PBEsol with a finer k-mesh on r²SCAN+rVV10 geometries gives a short-circuited VN(001)/PbTiO3(001)/VN(001) heterostructure with PbTiO3 in the tetragonal P4mm phase (17 cation planes thick, ending in TiO2, rock-salt VN strained to fit the film, abrupt single-domain model) (remark: the same calculation in r2SCAN+rVV10 missed its lab check; the electrode is strained by up to 5.3%; sensitive to the k-mesh; carriers spilled into the film in r2SCAN+rVV10, so barriers and fields reflect a pinned band edge, not the interface; includes any change in the interface's bonding) an n-type SBH difference between polarization states (away from minus toward the electrode) of 0.71 eV. LAK on r²SCAN geometries predicts that β-Ga2O3 (C2/m) with substitutional Lu_Ga at a concentration of 3.2×10²¹ cm⁻³ (8.33% of Ga sites) (ordered array of neutral impurities, 6 nearest-neighbor O, pure host's r2SCAN lattice, spin-orbit coupling neglected) (remark: not checked against measurements) has a folding-corrected conduction band slope dE/dk relative to the undoped band's, at the energy one electron per dopant would fill up to of 0.99, a fraction of spectral weight remaining in the unfolded conduction band at the one-electron-per-dopant filling level of 92 %, a lutetium admixture in the conduction band at the level reached if each dopant gave one electron of 2.1 % and a conduction-band character from the original atom on the dopant site before substitution, at the one-electron-per-dopant Fermi level of 4.0 %. ωB97M-V/SMD//B3LYP-D4 predicts that the aqueous cleavage of the Ge-Cl bond of Ge(OH)3-Cl by HF with H3O⁺ (microsolvated by 3 additional H2O, c(preassociated etchant) = 1 mol/L, associative path) (remark: this method missed its lab check) has an electronic energy of the pre-reaction complex with respect to the separated reactants of -44.6 kJ mol⁻¹, an electronic energy of TS1 (Ge–F bond formation and H transfer) relative to the separated reactants of -36.4 kJ mol⁻¹, a relative electronic energy of the adduct intermediate (separated reactants set to zero) of -67.0 kJ mol⁻¹, a ΔE_elec of the Ge–Cl bond-breaking transition state TS2 vs. separated reactants of -38.3 kJ mol⁻¹ and a relative electronic energy of the product complex (separated reactants set to zero) of -46.9 kJ mol⁻¹. optB88-vdW on rev-vdW-DF2 geometries gives an ordered monolayer of the aminosilane C22H49NSi (O-H* + R-SiMe2(NMe2) → O-SiMe2R* + HNMe2, R = octadecyl) on 4H-SiC(0001), with one OH on each top Si atom (3.05 × 10¹⁴ molecules/cm², 1 per cell) (remark: this kind of calculation missed its lab check; on the hexagonally stacked one of this polytype's two terraces; such changes were mostly too negative) a work function change upon coating (vacuum level shift, no band bending) of -0.44 eV. B2GP-PLYP-D3(BJ)//ωB97X-D3(BJ) predicts that dissociative electron attachment to gas-phase SnCl3(OH) forming OH⁻ and SnCl3 (remark: not checked against measurements) has a 0 K thermochemical threshold energy of 1.83 eV. ωB97X-D3(BJ) predicts that the gas-phase abstraction Ru(dmbd)(CO)3 + OH → Ru(CH3C(CH2)C(CH2)CH2)(CO)3 + H2O (dmbd: 2,3-dimethylbutadiene) has a Hirshfeld atomic charge of ruthenium in product 1 of 0.29 e, a distance between the newly bonded O and H atoms in the second product of 0.96 angstrom, an O-H Mayer BO (bond formed, product 2) of 1.00 and a Hirshfeld charge of the oxygen atom in the second product of -0.33 e. r²SCAN + SOC predicts that rock-salt tin arsenide (remark: not checked against measurements; the phonons aren't converged) has a ρ₀λ figure of merit in the constant-mean-free-path approximation of 9.63 ×10⁻¹⁶ Ω m². hybrid DFT (HSE06) gives a Si-on-Hf antisite defect (SiHf) in hafnon (hafnium silicate) (charge +2, spin 1, about C1 symmetry, nucleus: O with 1 Si at 1.67 Å and 1 Hf at 2.15 Å, 2.85 Å from the atom with the most spin) (remark: a lower, rearranged state exists) a smallest-magnitude principal value of the ¹⁷O hyperfine tensor of 32.3 MHz, an intermediate-magnitude principal value of the ¹⁷O hyperfine tensor of 34.1 MHz, a ¹⁷O principal hyperfine coupling constant (largest in magnitude) of -140 MHz and a core spin-polarisation contribution to A_iso(¹⁷O) of 48.9 MHz.